First-principles data

When Mg3In [I4/mmm] is calculated with r²SCAN, the interband ε2 at 3 eV is 4.7 and the interband ε2 at 5 eV is 0.96. When Zr3RhPd2Al3 [P-62m] is calculated with r²SCAN, the interband ε2 at 3 eV is 14 and the interband ε2 at 5 eV is 9.4. We ran r²SCAN on Y3Ge2Se [Immm] and found that its interband ε2 at 0.5 eV is 38, its interband ε2 at 0.75 eV is 20, its interband ε2 at 1 eV is 14, its interband ε2 at 1.25 eV is 12, its interband ε2 at 1.5 eV is 9.2 and its interband ε2 at 2 eV is 8.2. We ran r²SCAN on Y2AuC [P63/mmc] and found that its interband ε2 at 0.5 eV is 39, its interband ε2 at 0.75 eV is 29, its interband ε2 at 1 eV is 7.8, its interband ε2 at 1.25 eV is 3.3, its interband ε2 at 1.5 eV is 6.9 and its interband ε2 at 2 eV is 16. When Ca2Pd2Au [C2/c] is calculated with r²SCAN, the interband ε2 at 0.5 eV is 35, the interband ε2 at 0.75 eV is 42, the interband ε2 at 1 eV is 25, the interband ε2 at 1.25 eV is 21, the interband ε2 at 1.5 eV is 20 and the interband ε2 at 2 eV is 13. When Ba2IrAu [P21/m] is calculated with r²SCAN, the interband ε2 at 0.5 eV is 34, the interband ε2 at 0.75 eV is 22, the interband ε2 at 1 eV is 19, the interband ε2 at 1.25 eV is 16, the interband ε2 at 1.5 eV is 13 and the interband ε2 at 2 eV is 12. We ran r²SCAN on TbNi12B6 [R-3m] and found that its interband ε2 at 3 eV is 9.6 and its interband ε2 at 5 eV is 8.6. When VRuRhPt [Pmmm] is calculated with r²SCAN, the interband ε2 at 3 eV is 23 and the interband ε2 at 5 eV is 6.1.